DFT results

According to SevenNet-l3i5 (machine-learned potential), Sn3GeO8 (space group Immm) has an energy relative to the composition-weighted average of SnO2 and GeO2 in their P42/mnm forms of 29.05 meV atom⁻¹. According to RPBE, the point defect As_Si (next to 2 Si and 8 Ta) in Ta3WSi2 (tantalum tungsten silicide) (space group C2, no. 5) (As doping level: 25%) (remark: doubtful: the average over energy may be far from the value at the Fermi level itself, and can even change the other way) has a density of states N(E) averaged over approximately E_F ± 0.4 eV of 0.637 states/eV per atom. At the PBEsol level, MgCo3O4 (space group C2/m) (remark: not the ground state) shows a computed band gap E_g of 0.0 eV. According to r²SCAN+D3(BJ), a sheet of AlIn3Se4 (aluminum indium selenide) (space group P1, no. 1) (1 ML) has a cleavage energy E_cl of 0.3 J/m^2. At the HSE06 level, the point defect Vac_S^{0} (site 2 of 5) in Cd7S5Te2 (space group R3m, no. 160) (calculated in a cell of 42 atoms) shows a computed largest eigenvalue gap in the neighborhood of the Fermi level of 0.584 eV and a computed HOMO-LUMO energy gap ΔE_HL of 0.584 eV. At the r2SCAN level, the (001) surface of In (space group Fm-3m) (14.4 Å film) shows a density of states N(E) averaged over approximately E_F ± 0.2 eV of 0.372 states/eV per atom. At the PBE+D3(BJ) level, a sheet of antimony sulfide (space group R-3m, no. 166) (3-layer) shows an average electron effective mass of 0.15 m_0. At the PBE+D3(BJ) level, a sheet of HfTe2 (space group P-3m1) (5 layers) shows an average distance from each atom to its closest neighbor of 2.871 Å, a thickness excluding van der Waals radii of 29.96 Å and an average interlayer spacing of 6.588 Å. At the PET-OMat-S (machine-learned potential) level, Cu3VSe2S2 (space group Cmm2, no. 35) shows a cell volume per atom of 21 Å³ per atom. According to r²SCAN+D4, a (11-20) slab of GaAl2As3 (gallium aluminum arsenide) (space group P3m1, no. 156) (6.0 Å thick film) (remark: doubtful: it includes the strain energy of another functional's geometry) has a surface formation energy of 1.0 J/m^2. At the PBEsol level, a (100) slab of Re-Ni-Ga-Al compound Re2Ni4GaAl (space group C2/m, no. 12) (7.1 Å thick film) shows a work function Φ of 4.8 eV. At the PBEsol level, the point defect P_Si (site 8 of 9) in GeSi9 (space group Cm, no. 8) (on 1 of 27 sublattice sites) shows a computed largest eigenvalue gap in the neighborhood of the Fermi level of 0.506 eV and a computed HOMO-LUMO energy gap ΔE_HL of 0.000 eV. According to PBEsol, the (11-20) surface of SnSi2Ge3 (space group P3m1) (4.1 Å film, hydrogen-capped) has an ionisation energy of 4.7 eV. At the rev-vdW-DF2 level, TaSnS2Se2 (space group P3m1) shows a density of states N(E) averaged over approximately E_F ± 0.4 eV of 0.345 states/eV per atom, a Voigt–Reuss–Hill shear modulus of 24.08 GPa, a VRH Young's modulus of 59.92 GPa, an elastic constant C11 of 127.5 GPa, an elastic constant C12 of 32.76 GPa and an elastic constant C13 of 13.29 GPa. According to rev-vdW-DF2, a sheet of 2H-WSSe (space group P63mc) (2 layers) (remark: doubtful) has an EA of 4.9 eV. According to HSE06, the point defect Vac_Zn^{0} (site 2 of 2) in Zn3SiGe2N6 (space group C2/m, no. 12) (calculated in a cell of 36 atoms) has a computed largest eigenvalue gap in the neighborhood of the Fermi level of 2.777 eV and a computed HOMO-LUMO energy gap ΔE_HL of 0.000 eV. At the r²SCAN+D3(BJ)-ATM level, Mg3Zn5Te8 (space group Cm) shows a cell volume per atom of 30 Å³ per atom. At the r²SCAN+rVV10 level, NbSiC2 (10-10) (space group P6_3mc, no. 186) (8.3 Å thick film) shows a work function Φ of 4.8 eV. According to PBEsol, titanium aluminide (110) (space group Pmmm, no. 47) (4.7 Å thick film) has a density of states N(E) averaged over approximately E_F ± 0.2 eV of 1.322 states/eV per atom. At the MEAM (force field) level, a (11-20) slab of Ni-Fe compound NiFe (space group P-6m2, no. 187) (7.4 Å thick film) shows a surface formation energy of 2.1 J/m^2. According to HSE03, a (110) slab of TiPdSi (titanium palladium silicide) (space group F-43m, no. 216) (8.2 Å thick film) (remark: doubtful: the step to a band edge, which was taken from another method's bands, may not hold here) has a computed direct gap E_g,dir of 0.320 eV. At the LDA level, C54 titanium disilicide (001) (space group Fddd, no. 70) (4.3 Å thick film) shows a work function Φ of 4.2 eV. In the lab, TiSi2 (Fddd) shows a work function of 4 eV. At the PET-OMat-S (machine-learned potential) level, the (11-20) surface of MgGeN2 (space group P3m1) (6.5 Å film) shows a surface formation energy of 1.1 J/m^2. At the PBEsol level, the (001) surface of S (space group Pm-3m) (5.1 Å film) shows a work function Φ of 5.5 eV. Measurements on S (Fddd) find a work function of 5.4 eV.